First-principles data

Task: estimate the DFT-PBEsol result for P replacing S (2-fold site) in GePdS2Se (#12) (1 in every 12 substituted).
Answer: net spin moment of the cell 1 μB and largest spin moment on one atom 0.728 μB

Q: What does SCAN give for Ni replacing Al in niobium aluminum carbide Nb3Al2C (#213) (1 in every 8 substituted) (remark: doubtful: it includes the strain energy of another functional's geometry)?
A: The substitution energy is -0.1 eV.